Simulation summary

1L-PtTe2/1L-In2Se3-up by r2SCAN+rVV10 with HSE06 band edges (remark: unreliable, as it has next to no gap) -> electron barrier from the lower sheet into the upper 1.08 eV
1L-GeI2/1L-GeH by r2SCAN+rVV10 with HSE06 band edges -> electron barrier from the lower sheet into the upper -0.420 eV
1L-LaOI/1L-ZrS2 by r2SCAN+rVV10 with HSE06 band edges -> electron barrier from the lower sheet into the upper 2.53 eV
1L-CaFI/1L-PtSSe by r2SCAN+rVV10 with HSE06 band edges -> electron barrier from the lower sheet into the upper 2.08 eV
1L-LaOI/1L-Bi2Se3 by r2SCAN+rVV10 with HSE06 band edges -> electron barrier from the lower sheet into the upper 2.90 eV
1L-PtSSe/1L-HfSe2 by r2SCAN+rVV10 with HSE06 band edges -> electron barrier from the lower sheet into the upper 0.828 eV
1L-SnSe2/1L-MoSi2N4 by r2SCAN+rVV10 with HSE06 band edges -> electron barrier from the lower sheet into the upper -1.45 eV
1L-PdS2/1L-HfSSe by r2SCAN+rVV10 with HSE06 band edges -> electron barrier from the lower sheet into the upper 0.772 eV